Calculated properties

[r2SCAN] Mg₅Pt₆Ga (Immm, orthorhombic): principal component of the electric field gradient at the gallium site = -1.19 ×10²¹ V/m², η of the EFG at Ga = 0.50, Ga quadrupolar coupling constant C_Q (absolute value) = 4.94 MHz, highest nuclear quadrupole resonance frequency of gallium = 2.57 MHz
[r2SCAN+rVV10] Ba₈AuN₂ (C2/m, monoclinic): principal component of the electric field gradient at the nitrogen site = 0.39 ×10²¹ V/m², η of the EFG at N = 0.85, N quadrupolar coupling constant C_Q (absolute value) = 0.194 MHz, highest nuclear quadrupole resonance frequency of nitrogen = 0.187 MHz
[r2SCAN] Ti₆Al₂N (I4/mmm, tetragonal): principal component of the electric field gradient at the aluminum site = -0.02 ×10²¹ V/m², principal component of the electric field gradient at the nitrogen site = 0.33 ×10²¹ V/m², η of the EFG at N = 0.00, N quadrupolar coupling constant C_Q (absolute value) = 0.161 MHz, highest nuclear quadrupole resonance frequency of nitrogen = 0.121 MHz
[r2SCAN+rVV10] La₄SbTe₂S (P2/m, monoclinic): principal component of the electric field gradient at the antimony site = 0.88 ×10²¹ V/m², η of the EFG at Sb = 0.66, Sb quadrupolar coupling constant C_Q (absolute value) = 11.6 MHz, highest nuclear quadrupole resonance frequency of antimony = 3.25 MHz, principal component of the electric field gradient at the sulfur site = -0.60 ×10²¹ V/m², η of the EFG at S = 0.15
[r2SCAN] ZrTa2Co9 (R-3m): principal component of the electric field gradient at the zirconium site = 6.73 ×10²¹ V/m², η of the EFG at Zr = 0.00, Zr quadrupolar coupling constant C_Q (absolute value) = 28.7 MHz, highest nuclear quadrupole resonance frequency of zirconium = 8.60 MHz, principal component of the electric field gradient at the tantalum site = 14.1 ×10²¹ V/m², η of the EFG at Ta = 0.00
[r2SCAN+U] NaFeP₂O₈ (P1̄, triclinic): principal component of the electric field gradient at the phosphorus site = 5.96 ×10²¹ V/m², η of the EFG at P = 0.03
[r2SCAN+U] Cu₃Mn(PO₄)₄ (Pm, monoclinic): principal component of the electric field gradient at the manganese site = 1.58 ×10²¹ V/m², η of the EFG at Mn = 0.78, Mn quadrupolar coupling constant C_Q (absolute value) = 12.6 MHz, highest nuclear quadrupole resonance frequency of manganese = 3.45 MHz
[r2SCAN+U] TlCu₂ZrF₈ (C2/m, monoclinic): principal component of the electric field gradient at the thallium site = -11.9 ×10²¹ V/m², η of the EFG at Tl = 0.01, principal component of the electric field gradient at the copper site = 9.68 ×10²¹ V/m², η of the EFG at Cu = 0.39, Cu quadrupolar coupling constant C_Q (absolute value) = 51.5 MHz, highest nuclear quadrupole resonance frequency of copper = 26.4 MHz
[r2SCAN] V₆CoRh₅ (Immm, orthorhombic): principal component of the electric field gradient at the cobalt site = 1.30 ×10²¹ V/m², η of the EFG at Co = 0.26, Co quadrupolar coupling constant C_Q (absolute value) = 13.2 MHz, highest nuclear quadrupole resonance frequency of cobalt = 2.81 MHz
[r2SCAN] Sc₈Ni₂Ir (C2/m, monoclinic): principal component of the electric field gradient at the nickel site = -2.72 ×10²¹ V/m², η of the EFG at Ni = 0.72, Ni quadrupolar coupling constant C_Q (absolute value) = 10.7 MHz, highest nuclear quadrupole resonance frequency of nickel = 5.78 MHz
[r2SCAN+rVV10] SiCl₂ (silicon dichloride) (Pnma, orthorhombic): principal component of the electric field gradient at the silicon site = -4.63 ×10²¹ V/m², η of the EFG at Si = 0.72
[r2SCAN+rVV10] TlPuSe₄ (P4/nbm, tetragonal): principal component of the electric field gradient at the thallium site = -4.70 ×10²¹ V/m², η of the EFG at Tl = 0.03, principal component of the electric field gradient at the selenium site = 50.6 ×10²¹ V/m², η of the EFG at Se = 0.09